4H-silicon carbide in #186, pair made of vanadium incorporated on the Si sublattice and a H interstitial, 4H polytype, charge +1, C1 but nearly Cs symmetry, local vibrational mode: the highest of 2, mainly a stretch of C-H by DFT-r2SCAN → share of the mode's kinetic energy (on the defect's H) 0.94, share of the mode's kinetic energy (on a C 1.09 Å from the defect's H) 0.06, angle of the motion from the c axis (for the defect's H) 11 degrees
diamond cubic Si in Fd-3m, interstitial N next to interstitial O, charge +1, Cs symmetry, local vibrational mode: the 5th highest of 6, mostly of atoms other than the defect's N and O by DFT-r2SCAN → share of the mode's kinetic energy (on a Si 1.74 Å from the defect's N) 0.26, share of the mode's kinetic energy (on a Si 1.72 Å from the defect's N) 0.17, share of the mode's kinetic energy (on a nearby Si, the highest in share of 4 such) 0.13, share of the mode's kinetic energy (on a nearby Si, the 2nd highest in share of 4 such) 0.13, share of the mode's kinetic energy (on a nearby Si, the 3rd highest in share of 4 such) 0.09, share of the mode's kinetic energy (on a nearby Si, the 4th highest in share of 4 such) 0.08
beta-silicon nitride, (C_Si + Mg_Si) complex, charge 0, C1 symmetry, local vibrational mode: the 2nd highest of 4 found about its light atoms by DFT-r2SCAN (remark: further local modes may be missing) → share of the mode's kinetic energy (on the defect's C) 0.51, share of the mode's kinetic energy (on an N 1.40 Å from the defect's C) 0.16, share of the mode's kinetic energy (on an N 1.42 Å from the defect's C) 0.07, share of the mode's kinetic energy (on an N 1.32 Å from the defect's C) 0.03, angle of the motion from the c axis (for the defect's C) 57 degrees